Compound & Symmetry & Case & Theory & Remark & Result \\
\hline
amorphous HfO2 & - & reaction Hf-O + H2 → Hf-H + H-O of one molecule with one Hf-O bond, at one 1.92 Å bond picked for a low transition state, with the attacked Hf bonded to 7 O, and the leaving O to 2 Hf at an angle of 113° to the bond, at the transition state & r2SCAN+rVV10 & a learned potential made the glass; other bonds change too; the attacked bond doesn't fully break; a higher saddle may lie on the way & imaginary wavenumber with the rest of the glass held still 775 cm-1; distance from the attacked Hf to the leaving O 2.02 Å; distance from the attacked Hf to the molecule's attacking H 2.80 Å; distance from the molecule's attacking H to the transferred H 1.05 Å; distance from the leaving O to the transferred H 1.20 Å \\
ordered Sc$_{0.125}$Al$_{0.875}$N & Cm & Sb-on-Sc substitution (Sb$_{\mathrm{Sc}}$), ordered phase of the alloy & DD-RSH-CAM & - & distance from the Sb atom to its nearest neighbour, N (charge -2) 2.11 Å; displacement of the Sb atom from the lattice site (charge -2) 0.43 Å \\
H/Si(110) (H-capped everywhere but the reacting site) & - & band of the antisymmetric deformation of CH3 bonded to Si (2 modes per cell) at the reacting site after the step SiH3CH3(g) → SiH2CH3* + H* (at two bonded surface atoms (bare Si and bare Si)), 1.3 nm² supercell & DFT (PBEsol) & the product may have lower forms & harmonic wavenumber (intensity-weighted mean) 1376 cm-1 \\
the reactant complex of the gas-phase protolysis NbF5 + (CH3)2NNH2 → Nb(CH3N(CH3)NH)F4 + HF & - & singlet & ωB97M-V//ωB97X-D3(BJ) & not checked against measurements & enthalpy at 298 K relative to the separated reactants -129.5 kJ/mol \\
wurtzite-structure GaN containing 25 at.% zinc and 25 at.% hafnium relative to total cations & - & σ = 0, Ga$_{24}$Zn$_{12}$Hf$_{12}$N$_{48}$ SQS (one configuration), homogeneous P reversal, wurtzite → h-BN-like → inverted wurtzite & r2SCAN+rVV10 & - & mean travel of the anions relative to the cations 1.191 Å; effective charge of an anion over its travel -2.98 e \\
solid-phase Sn(C$_{14}$H$_{22}$N$_{2}$) & - & molecular crystal, space group Cmcm, 2 formula units per primitive cell & rev-vdW-DF2 & this method missed its lab check on differences between like compounds; probably too high, as the crystal has no thermal expansion or disorder & sublimation entropy at 298 K and 1 bar 202 J/(mol K) \\
cubic In$_{2}$O$_{3}$ & - & pair made of a missing In atom and H in an interstitial position (v$_{\mathrm{In}}$–H$_{\mathrm{i}}$), charge -1, spin 1/2, on the In site with 6 O at a mean 2.19 Å, about C1 symmetry, nucleus: In with 6 O at 2.13 to 2.26 Å, 4.77 Å from the atom with the most spin & r2SCAN on HSE06 geometries & this charge is never the stable one & quadrupole coupling eQVzz/h of ¹¹⁵In -86.5 MHz; net spin on the atom (in its Voronoi cell) 0.001 electrons \\
am-SiO$_{2}$ with a surface OH concentration of 4.1 per nm² & - & Cl atom (bonded to Al; accepting an H bond from O; one of 3 alike) of intact adsorbed AlCl3, adsorbate coverage of 0.69 per nm² & r2SCAN on r2SCAN+rVV10 geometries & one small patch, and a learned potential made the glass; the surface is metastable, as it has a lower form & Bader charge of Cl (ground state) -0.80 e; Bader charge of Cl (with the core hole, counting its charge) 0.04 e; adsorbate's gain of Bader electrons with the core hole (which overstates the charge transfer) 0.08; range of the initial-state Cl 2p3/2 shifts over the like atoms (highest less lowest) 0.46 eV \\
bare W(110) slab & - & reaction [CH2O]* + HfI4 → I* + [CH2O]HfI3* at a full inhibitor layer of trimethoxy(propyl)silane (bound by Si(nPr)(OMe)3 → SiC5H13O2* + CH2O* + ½ H2; 2.0 per nm²), 10 Pa gas pressure, 1.48 nm² cell & transition-state theory on r2SCAN+rVV10 & not checked against measurements; from a constrained structure, not a true saddle; the product can fall back, so it assumes a further step that takes 1 s; the true top may be higher; with estimated vibrations & log10 of the net rate per site in s⁻¹, ignoring competing reactions (150 °C) -4.9; log10 of the net rate per site in s⁻¹, ignoring competing reactions (250 °C) -4.4; log10 of the net rate per site in s⁻¹, ignoring competing reactions (350 °C) -5.3 \\
gas-phase reaction Al(iPr-amd)I2 → Al(CH3)I2 + CH3CH(CH3)NCNCH(CH3)CH3 & - & iPr-amd: N,N'-diisopropylacetamidinate & r2SCAN+rVV10//PBE0-D3(BJ) & not checked against measurements & reaction enthalpy at 298 K 281.5 kJ/mol \\
reaction MoO2Br2(g) + CH3OH(g) → Mo(s) + HCHO(g) + O2(g) + 2 HBr(g) & - & - & RPBE//rev-vdW-DF2 & this method missed its lab check, putting depositions too far uphill & electronic reaction energy 6.68 eV; reaction free energy with each gas at 1 bar (200 °C) 5.14 eV; reaction free energy with each gas at 1 bar (300 °C) 4.88 eV; reaction free energy with each gas at 1 bar (400 °C) 4.62 eV \\
Hf$_{0.5}$Zr$_{0.5}$O$_{2}$ in the tetragonal P42/nmc structure with Ca replacing 3.12% of the cations, charge-balanced by vacancies on 1.56% of the O sites & - & polar-phase (111) in-plane lattice, ε$_{∥}$ = -2%, this phase in its lowest-energy epitaxial orientation, single quasirandom Zr$_{16}$Hf$_{15}$CaO$_{63}$ supercell & DFT-LDA & not checked against measurements; the tetragonal cell is distorted, and is tetragonal only on average & mean optical permittivity 5.30 \\